Q: What does LDA (VWN) give for Mg3ZnTe4 in P-43m (+4.5% biaxial strain in the (111) plane)?
A: The computed E_g (direct) is 1.224 eV.